Compound; Space group; System; Functional; Remark; CBM effective mass [m₀]; experiment
MgCd₂Te₃; P3m1, trigonal; +2.4% uniaxial strain along [11-20], other dimensions held; DFT-PBEsol; -; 0.08; -
ordered Sn₁.₅Ge₁.₅N₄; C2, monoclinic; -; RPBE; -; 0.13; -
SrAl2ZrO6; P4/mmm; at 6 GPa; DFT-PBE; -; 0.59; -
4H-GeC; -; +2% biaxial strain in the (0001) plane, other dimensions held; DFT-r2SCAN; -; 0.38; -
Cd₃SeTe₂; Imm2, orthorhombic; -; DFT-PBE; -; 0.04; -
Cd₂ZnSeTe₂; P3m1, trigonal; -; revPBE+D3(BJ); -; 0.08; -
ordered MoSSe₀.₂₅Te₀.₇₅; Pm, monoclinic; +0.5% biaxial strain in the (001) plane; r2SCAN+D3(BJ); doubtful; 0.73; -
ordered Ba₀.₅Sr₀.₅TiO₃; P4/mmm, tetragonal; -; DFT-r2SCAN; -; 0.60; -
Li₉P₂N; R-3m, rhombohedral; -; optB86b-vdW; -; 0.38; -
CaMgAsI; Pmm2; -; PBE+SOC; -; 0.21; -
quartz (SiO₂); P3₂21, trigonal; -; DFT-PBEsol; -; 0.50; SiO2 (amorphous): electron mass 0.5 m_e (film, tunnelling effective mass, thermally grown thin oxide, Fowler-Nordheim tunnelling)
AgSbS₂; R3m, rhombohedral; -; vdW-DF; -; 0.66; -
willemite-II Si3N4; I-43d; at 15 GPa; DFT-PBEsol; -; 0.58; Si3N4 (amorphous): electron mass 0.5 m_e (film, approximate value)
CuAlCl₂Br₂; Cm, monoclinic; +2% uniaxial strain along [010]; PBE+D3(BJ); -; 0.40; -
Sc₃TaO₇; Cmmm, orthorhombic; -; DFT-PBEsol; -; 0.82; -
murdochite-type Mg₆MnO₈; -; -; DFT-PBEsol; -; 3.12; -